compound  space group  system  measured  method  result
MgZnGeO4  Imma  -1% uniaxial strain along [100]  -  DFT (PBEsol)  maximum first-shell bond length around oxygen 2.163 Å; strain averaged over the two transverse directions 0.279 %
manganese thiochromite  C2/m  -  -  DFT (PBEsol)  calculated bandgap energy 0.00 eV
AlN  Fm-3m  +1% uniaxial strain along [111]  unstrained AlN (2H, P63mc): band gap = 6.2 eV (300 K)  PBE+D3  calculated bandgap energy 4.43 eV
silver indium tungstate  P2/c  biaxially strained by -2.4% in the (001) plane  -  DFT (PBEsol)  E_strained − E_unstrained 8.945 meV/atom; mean biaxial stress (tension positive) -4.481 GPa